Relaxed structures from a DFT study of Ni at the Σ3 (111)[1-10] symmetric tilt grain boundary (coherent twin) in fcc Al

They can include metastable forms and reference structures, such as a clean host or a free molecule. Learned potentials proposed many of the starting structures, and made any amorphous part.

A bicrystal and its third vector (Al143Ni), relaxed in r2SCAN:
144
Lattice="8.4739 4.8924 0 -8.4739 4.8924 0 0 0 27.7482" pbc="T T T"
Al -2.109 1.229 0.002
Al 0.716 1.227 0.002
Al -6.347 3.676 0.002
Al -3.518 3.675 0.002
Al -0.694 3.674 0.002
Al 2.13 3.677 0.002
Al 4.952 3.677 0.002
Al -4.933 6.122 0.002
Al -2.107 6.12 0.002
Al 0.716 6.122 0.002
Al 3.541 6.124 0.002
Al -0.698 8.567 0.002
Al -0.697 0.412 2.331
Al -4.934 2.862 2.328
Al -2.109 2.86 2.331
Al 0.717 2.858 2.328
Al 3.54 2.86 2.331
Al -6.347 5.305 2.331
Al -3.521 5.305 2.331
Al -0.698 5.304 2.331
Al 2.129 5.305 2.331
Al 4.951 5.305 2.331
Al -2.112 7.75 2.328
Al 0.714 7.753 2.331
Al -3.523 2.044 4.642
Al -0.697 2.043 4.642
Al 2.126 2.043 4.643
Al -7.762 4.488 4.645
Al -4.935 4.489 4.642
Al -2.109 4.488 4.644
Al 0.715 4.489 4.642
Al 3.539 4.492 4.644
Al 6.363 4.489 4.642
Al -3.523 6.936 4.643
Al -0.699 6.935 4.642
Al 2.127 6.937 4.642
Al -2.111 1.227 6.95
Al 0.714 6.12 6.95
Al 0.715 1.225 6.96
Al -6.35 3.676 6.959
Al -3.522 3.676 6.959
Al -0.697 3.673 6.957
Al 2.129 3.674 6.959
Al 4.948 3.674 6.959
Al -4.936 6.12 6.967
Al -2.112 6.118 6.959
Al 3.538 6.122 6.957
Al -0.7 8.565 6.957
Al -0.702 0.412 9.268
Al -4.936 2.867 9.273
Al -2.11 2.856 9.268
Al 0.721 2.854 9.273
Al 3.538 2.853 9.292
Al -6.344 5.307 9.292
Al -3.528 5.307 9.292
Al -0.696 5.305 9.268
Al 2.124 5.307 9.268
Al 4.952 5.307 9.268
Al -2.119 7.747 9.273
Al 0.712 7.748 9.268
Al -0.677 2.031 11.582
Al 2.162 2.021 11.633
Al -3.525 2.067 11.581
Al -4.937 4.532 11.633
Al -2.091 4.477 11.564
Al 0.734 4.475 11.582
Al 3.537 4.513 11.564
Al 6.341 4.475 11.581
Al -3.562 6.914 11.633
Al -0.722 6.924 11.581
Al 2.126 6.96 11.582
Al 0.691 9.369 11.563
Al -2.113 1.226 13.878
Al 0.781 1.212 13.878
Al 2.172 3.619 13.878
Al 4.902 3.62 13.878
Al -6.327 3.74 13.878
Al -3.547 3.739 13.878
Al -0.692 3.668 13.878
Ni -4.942 6.118 13.872
Al -2.182 6.105 13.878
Al 0.712 6.119 13.878
Al 3.536 6.128 13.878
Al -0.708 8.561 13.878
Al 2.162 2.02 16.123
Al -4.937 4.531 16.123
Al -3.562 6.913 16.123
Al -0.678 2.031 16.173
Al -3.526 2.066 16.173
Al -2.092 4.477 16.191
Al 0.733 4.475 16.173
Al 3.537 4.511 16.191
Al 6.341 4.475 16.174
Al -0.722 6.924 16.174
Al 2.126 6.959 16.173
Al 0.692 9.369 16.191
Al -0.702 0.412 18.486
Al -4.937 2.866 18.481
Al -2.11 2.855 18.486
Al 0.72 2.854 18.481
Al 3.538 2.853 18.464
Al -6.345 5.306 18.464
Al -3.528 5.307 18.463
Al -0.697 5.304 18.486
Al 2.124 5.307 18.486
Al 4.951 5.306 18.486
Al -2.119 7.746 18.481
Al 0.711 7.747 18.486
Al -2.111 1.227 20.804
Al 0.715 1.225 20.795
Al -6.35 3.676 20.795
Al -3.522 3.676 20.795
Al -0.697 3.673 20.797
Al 2.128 3.674 20.795
Al 4.948 3.674 20.795
Al -4.936 6.12 20.788
Al -2.112 6.117 20.795
Al 0.713 6.12 20.804
Al 3.538 6.121 20.797
Al -0.7 8.565 20.798
Al -3.522 2.044 23.111
Al -0.697 2.043 23.111
Al 2.127 2.044 23.111
Al -7.761 4.488 23.109
Al -4.935 4.489 23.111
Al -2.108 4.488 23.109
Al 0.715 4.489 23.111
Al 3.539 4.492 23.109
Al 6.363 4.489 23.111
Al -3.522 6.936 23.111
Al -0.699 6.936 23.111
Al 2.127 6.937 23.111
Al -0.696 0.412 25.422
Al -4.934 2.862 25.425
Al -2.109 2.86 25.422
Al 0.718 2.858 25.425
Al 3.54 2.86 25.423
Al -6.347 5.305 25.422
Al -3.521 5.305 25.423
Al -0.697 5.305 25.422
Al 2.129 5.306 25.422
Al 4.951 5.305 25.422
Al -2.111 7.75 25.425
Al 0.715 7.753 25.422

A bicrystal and its third vector (Al59Ni), relaxed in r2SCAN:
60
Lattice="4.237 2.4462 0 -5.6493 4.8924 0 0 0.0001 27.6707" pbc="T T T"
Al 0.702 1.223 0.001
Al -3.535 3.671 0.001
Al -0.708 3.668 0.001
Al 2.115 3.666 0.001
Al -2.125 6.117 0.001
Al -2.12 2.854 2.334
Al 0.704 2.855 2.33
Al 3.526 2.854 2.329
Al -3.533 5.301 2.33
Al -0.709 5.302 2.334
Al -0.704 2.044 4.639
Al 2.122 2.043 4.639
Al -4.939 4.487 4.639
Al -2.114 4.487 4.643
Al 0.709 4.49 4.643
Al 0.7 1.222 6.971
Al -3.531 3.672 6.955
Al -0.706 3.672 6.955
Al 2.114 3.668 6.958
Al -2.124 6.116 6.958
Al -2.109 2.853 9.266
Al 0.708 2.855 9.285
Al 3.529 2.855 9.292
Al -3.531 5.304 9.285
Al -0.704 5.312 9.266
Al -0.679 2.016 11.628
Al 2.07 2.013 11.606
Al -4.951 4.523 11.629
Al -2.071 4.492 11.554
Al 0.734 4.525 11.554
Ni 0.761 1.256 13.836
Al -0.657 3.647 13.836
Al 2.137 3.629 13.836
Al -3.528 3.726 13.836
Al -2.146 6.155 13.836
Al -0.679 2.016 16.045
Al -4.951 4.523 16.044
Al 2.07 2.013 16.067
Al -2.072 4.492 16.119
Al 0.734 4.525 16.119
Al -2.109 2.853 18.407
Al 0.708 2.855 18.388
Al 3.529 2.855 18.381
Al -3.531 5.304 18.388
Al -0.704 5.312 18.407
Al 0.7 1.222 20.702
Al -3.531 3.672 20.718
Al -0.706 3.672 20.718
Al 2.114 3.668 20.715
Al -2.124 6.116 20.715
Al -0.704 2.044 23.034
Al 2.122 2.043 23.034
Al -4.939 4.487 23.034
Al -2.114 4.487 23.03
Al 0.709 4.49 23.03
Al -2.12 2.854 25.339
Al 0.704 2.855 25.343
Al 3.526 2.854 25.344
Al -3.533 5.301 25.343
Al -0.709 5.302 25.339

A bicrystal and its third vector (Al23Ni), relaxed in r2SCAN:
24
Lattice="2.8246 0 -0.0001 0 4.8924 0.0001 -0.0008 0.0006 27.3947" pbc="T T T"
Al 0.711 1.225 0.002
Al 2.123 3.676 0.002
Al 2.123 0.409 2.34
Al 0.711 2.861 2.332
Al 2.123 2.037 4.642
Al 0.711 4.48 4.647
Al 0.711 1.231 6.969
Al 2.123 3.675 6.978
Al 2.123 0.411 9.267
Al 0.711 2.83 9.301
Al 0.711 4.516 11.496
Al 2.123 2.019 11.742
Ni 0.71 1.125 13.7
Al 2.123 3.9 13.7
Al 2.123 2.02 15.658
Al 0.71 4.516 15.903
Al 2.123 0.411 18.132
Al 0.71 2.831 18.099
Al 0.71 1.232 20.43
Al 2.122 3.676 20.422
Al 2.122 2.037 22.757
Al 0.71 4.481 22.753
Al 2.122 0.41 25.06
Al 0.71 2.862 25.067
